Simulation summary

We ran DFT-r2SCAN on a neutral hafnium vacancy defect in C11b Hf2Cu (-1% biaxial strain in the (001) plane, 27-atom supercell) and found that its density of states within about 0.4 eV of the Fermi level is 0.662 states/eV per atom.
We ran DFT-PBEsol on Sr2Cu3O5 in Immm (remark: doubtful) and found that its density of states within about 0.4 eV of the Fermi level is 0.451 states/eV per atom.
We ran DFT-PBE on IrCuAl2 in P4/mmm and found that its density of states within about 0.4 eV of the Fermi level is 0.287 states/eV per atom.
When tellurium substituting for selenium in Ti2SeS in Imm2 (25% Te-doped) is calculated with WC, the density of states within about 0.4 eV of the Fermi level is 0.405 states/eV per atom.
When Re3WS4Se4 in R3m is calculated with PBE+D3(BJ), the density of states within about 0.4 eV of the Fermi level is 0.386 states/eV per atom and the energy of mixing from WSSe and ReSSe in the R3m structure is -24.99 meV/atom.
We ran DFT (LDA) on bismuth substituting for antimony (next to 3 Co and 1 Ni) in Mn2CoNiSb2 in R3m (substitution level 1/8) and found that its density of states within about 0.4 eV of the Fermi level is 0.440 states/eV per atom, its spin polarisation near the Fermi level is 69.74 %, its net spin moment of the cell is 28.12 μB and its largest spin moment on one atom is 3.744 μB.
We ran DFT-r2SCAN on a neutral Mo vacancy (site 2 of 3) in WMo3STe7 in Pm (48-atom cell) and found that its density of states within about 0.4 eV of the Fermi level is 0.336 states/eV per atom.
When boron substituting for carbon (site 1 of 2) in ε-tungsten semicarbide (substitution level 1/9) is calculated with SCAN, the density of states within about 0.4 eV of the Fermi level is 0.509 states/eV per atom.
We ran DFT-PBEsol on Sn6Ge3Pb2Si in C2 and found that its density of states within about 0.4 eV of the Fermi level is 0.156 states/eV per atom.
When molybdenum substituting for palladium in 1T-palladium ditelluride (16.7% Mo doping, -1% biaxial strain in the (0001) plane) is calculated with RPBE, the density of states within about 0.4 eV of the Fermi level is 0.543 states/eV per atom.
When LiNiAl2 in Fm-3m is calculated with DFT-r2SCAN, the density of states within about 0.4 eV of the Fermi level is 0.237 states/eV per atom.
We ran GFN1-xTB (tight binding) on a neutral S vacancy (site 2 of 3) in NbWS3Se in P3m1 (24-atom cell) and found that its density of states within about 0.4 eV of the Fermi level is 0.533 states/eV per atom.
When VMo3Te8 in Pm is calculated with r2SCAN+D3(BJ), the density of states within about 0.4 eV of the Fermi level is 0.357 states/eV per atom.
We ran DFT-PBE on a neutral titanium vacancy defect in TiWAl6 in P4/mmm (supercell of 32 atoms) and found that its density of states within about 0.4 eV of the Fermi level is 0.404 states/eV per atom.
When Nb substituting for Hf (15-fold site) in Hf5Ga3 in P63/mcm (10% Nb) is calculated with DFT (LDA), the density of states within about 0.4 eV of the Fermi level is 0.703 states/eV per atom.
We ran DFT-PBEsol on a neutral tin antisite on the niobium site in A15 niobium stannide (supercell of 32 atoms) and found that its density of states within about 0.4 eV of the Fermi level is 0.841 states/eV per atom.
When TiWN2 in Imm2 is calculated with DFT-r2SCAN, the density of states within about 0.4 eV of the Fermi level is 0.068 states/eV per atom.
We ran DFT-r2SCAN on a neutral silver antisite on the copper site in Li4AgCuBi2 in R3m (supercell of 32 atoms) (remark: doubtful) and found that its density of states within about 0.4 eV of the Fermi level is 0.054 states/eV per atom.
When GaAlNAs in Pmm2 is calculated with DFT-PBE, the density of states within about 0.4 eV of the Fermi level is 0.154 states/eV per atom.
When lead substituting for tantalum in NbTaSi2 in Pmm2 (substitution level 1/8) is calculated with RPBE, the density of states within about 0.4 eV of the Fermi level is 0.453 states/eV per atom.
We ran WC on HfZr5CN5 in Cm and found that its density of states within about 0.4 eV of the Fermi level is 0.292 states/eV per atom.
When LiSc2Pt in Fm-3m is calculated with SCAN, the density of states within about 0.4 eV of the Fermi level is 0.623 states/eV per atom.
We ran PBE+D3(BJ) on hexagonal cupric sulfide and found that its density of states within about 0.4 eV of the Fermi level is 0.309 states/eV per atom.
We ran DFT-r2SCAN on VGe3 in Pm-3n and found that its density of states within about 0.4 eV of the Fermi level is 0.474 states/eV per atom, its spin polarisation near the Fermi level is -14.07 % and its largest spin moment on one atom is 1.685 μB.